First-principles data

Task: estimate the HSE06 hybrid DFT result for S on N's site in wurtzite AlN [P63mc].
Answer: trap level E_t − E_v (1+/0) 5.29 eV and trap depth E_c − E_t (1+/0) 0.30 eV

Q: What does HSE06 hybrid DFT give for Cl replacing O in O₃SnTa [C2] (site 4c at 0.15 0.63 0.34)?
A: The trap level E_t − E_v (1+/0) is 0.06 eV and the trap depth E_c − E_t (1+/0) is 0.00 eV.